Calculations on the reaction GeH4(g) → GeH3* + H* (dissociative adsorption) at the two atoms of one dimer (bare Si and bare Si) on clean Si(001)-2×1, calculated in a cell of four dimers (surface supercell of 1.18 nm²) with RPBE//r²SCAN+rVV10 (remark: not checked against measurements) yield a precursor-state adsorption energy before reaction (negative = bound) of 0.09 eV and an energy of reaction, from isolated reactants to product of -1.78 eV.